Computed values

We ran PBEsol on the band of the Si-O stretch of OH bonded to Ir and Si (one mode per cell) at the reacting site after the step O-H* + Ir(EtCp)(cod) → O-Ir(cod)* + EtCpH (cod = 1,5-cyclooctadiene) on α-cristobalite SiO2(101) with 4.9 single silanols per nm² (1.6 nm² cell) (remark: such values missed their lab check in r2SCAN+rVV10; another conformer than in r2SCAN+rVV10; the product may have lower forms) and found that its ω<sub>harm</sub> is 829 cm^-1.

When the band of the twist of CH2 bonded to C and Ir (mixed with the bend of CH bonded to two C, Ir and Pt; one mode per cell) at the reacting site after the step Pt(MeCp)Me3 → C9H15Pt* + H* (Pt(MeCp)Me3 dissociates at a C-H bond of the ring's methyl) on pristine Ir(111) slab (cell area 1.0 nm²) is calculated with PBEsol (remark: such values missed their lab check in r2SCAN+rVV10; the product may have lower forms), the ω<sub>harm</sub> is 979 cm^-1.

We ran PBEsol on the band of the symmetric N-H stretch of NH2 bonded to Hf (one mode per cell) at the reacting site before the step N-HfCl2(NH2)* + NH3 → N-HfCl(NH2)2* + HCl (earlier: HfCl4 binds at N-H and loses Cl as HCl, then NH3 replaces the grafted group's Cl with NH2, releasing HCl) on β-Si<sub>3</sub>N<sub>4</sub>(0001) with 6.0 NH<sub>2</sub>/nm² and 6.0 NH/nm² (cell area 1.5 nm²) (remark: such values missed their lab check in r2SCAN+rVV10) and found that its ω<sub>harm</sub> is 3358 cm^-1.

When a loss peak (mostly the umbrella of CH3 bonded to C) in the infrared difference spectrum (after less before, reacting groups only, field normal to the surface, 20 cm-1 line width) of the step O-H* + O-SiH2(NHtBu)* → (O)2SiH2* + tBuNH2 (earlier: SiH2(NHtBu)2 binds at O-H and loses NHtBu as tBuNH2) on amorphous InGaZnO<sub>4</sub> surface carrying 6.9 × 10¹⁴ OH/cm² (cell area 1.2 nm²) is calculated with r²SCAN+rVV10 (remark: such values missed their lab check in r2SCAN+rVV10; one small patch, and a learned potential made the glass; the product may have lower forms), the ω<sub>harm</sub> is 1382 cm^-1.

We ran rev-vdW-DF2 on the band of the O-H stretch of hydrogen-bonded OH bonded to two Hf (the higher in wavenumber of 2 such; one mode per cell) at the reacting site after the step O-H* + MoF6 → O-MoF5* + HF on HfO<sub>2</sub>(-111) (monoclinic, hydroxylated, terminal OH 2.3/nm², bridging OH 2.3/nm²) (cell area 1.3 nm²) (remark: such values missed their lab check in r2SCAN+rVV10; other bonds also changed, which the equation doesn't show; the product may have lower forms) and found that its ω<sub>harm</sub> is 3584 cm^-1.

We ran HSE06 at r²SCAN's lattice on a complex of B at the Ga position and Sc at the Ga position in wurtzite gallium(III) nitride (P6<sub>3</sub>mc) (charge 0, Cs symmetry, local vibrational mode: the highest of 6) and found that its harmonic vibrational wavenumber is 806 cm^-1.

When the band of the twist of CH2 bonded to C and three Mo (mixed with the antisymmetric deformation of CH3 bonded to C; rock of CH3 bonded to C; one mode per cell) at the reacting site after the step ZnEt2 → ZnEt* + Et* on pristine Mo(110) slab (cell area 1.1 nm²) is calculated with rev-vdW-DF2 (remark: such values missed their lab check in r2SCAN+rVV10; the product may have lower forms), the ω<sub>harm</sub> is 1130 cm^-1.

We ran r²SCAN on a complex of a substitutional C impurity and a substitutional Si impurity in α-germanium (at the measured lattice, charge 0, C3v symmetry, local vibrational mode: the 4th highest of 4) and found that its harmonic vibrational wavenumber is 324 cm^-1, its harmonic vibrational wavenumber after ¹²C → ¹³C isotopic substitution of the defect's C is 323 cm^-1 and its harmonic LVM frequency ω with ³⁰Si instead of ²⁸Si as the defect Si atom is 318 cm^-1.

We ran rev-vdW-DF2 on the band of the umbrella of CH3 bonded to C (one mode per cell) at the reacting site after the step O-SiMe3* + ZnEt2 → O-ZnEt* + SiMe3Et (earlier: SiMe3(NMe2) binds at O-H and loses NMe2 as HNMe2) on hydroxylated (0001) surface of α-Al<sub>2</sub>O<sub>3</sub> at a bridging OH coverage of 15.3 nm⁻² (cell area 1.4 nm²) (remark: such values missed their lab check in r2SCAN+rVV10; the product may have lower forms) and found that its ω<sub>harm</sub> is 1346 cm^-1.

When the band of the rock of CH3 bonded to N (mixed with the antisymmetric N-C stretch of CH3 bonded to N; the 3rd highest in wavenumber of 3 such; 2 modes per cell) at the reacting site after the step HfCp(NMe2)3 → Hf(C5H5)(NMe2)2* + NMe2* on p(2×2) buckled-dimer reconstruction of clean Si(100) (cell area 1.2 nm²) is calculated with r²SCAN+rVV10 (remark: the product may have lower forms), the intensity-weighted average harmonic wavenumber is 1065 cm^-1 and the harmonic frequency ω of the deuterated analog (D for H) is 824 cm^-1.

We ran rev-vdW-DF2 on the band of the in-plane vibration of H bonded to three Ru (the higher in wavenumber of 2 such; one mode per cell) at the reacting site after the step MeOH → OMe* + H* (MeOH dissociates at a bond to H) on Ru(0001), with a quarter layer of O in hcp hollows (2×2) (cell area 1.0 nm²) (remark: such values missed their lab check in r2SCAN+rVV10; the product may have lower forms) and found that its ω<sub>harm</sub> is 823 cm^-1.

We ran HSE06 at r²SCAN's lattice on a complex of a H interstitial defect and a H interstitial defect in 3C-carborundum (F-43m) (3C polytype, charge 0, Cs symmetry, local vibrational mode: the 3rd highest of 5, a bend or wag of H across its bond to Si) and found that its harmonic vibrational wavenumber is 1423 cm^-1.

We ran PBEsol on the band of the symmetric Mo-C stretch of C bonded to Mo and O (one mode per cell) at the reacting site after the step Mo(CO)6 → Mo(CO)5* + CO* on pristine Al(111) slab (cell area 1.1 nm²) (remark: such values missed their lab check in r2SCAN+rVV10; the product may have lower forms) and found that its ω<sub>harm</sub> is 468 cm^-1.

When a complex of C at the As position and an As vacancy in zincblende aluminium arsenide (charge +2, Cs symmetry, local vibrational mode: the highest of 8, mainly a stretch of Al-C) is calculated with HSE06 at r²SCAN's lattice (remark: the structure may be metastable in r2SCAN), the harmonic frequency calculated in the 64-atom host supercell with one k-point is 712 cm^-1.

We ran HSE06 at r²SCAN's lattice on a complex of C at the N position and a N vacancy in 2H-aluminium nitride (charge +1, Cs symmetry, local vibrational mode: the only one, mainly a stretch of Al-C) (remark: may lie within the host's longitudinal optical band) and found that its harmonic vibrational wavenumber is 922 cm^-1.

When a complex of Al at the Y position and F at the O position in bixbyite yttrium(III) oxide (charge 0, C1 symmetry, local vibrational mode: the highest of 2, mainly a stretch of O-Al) is calculated with PBEsol at r²SCAN's lattice (remark: its lab check passed, but had no case like this; may lie within the host's longitudinal optical band), the harmonic vibrational wavenumber is 621 cm^-1.